DFT results

Crystal, Space group, Method, Mean distance from S to its 4 nearest neighbours [Å]
AgInS2O8, C2/m, r2SCAN, 1.477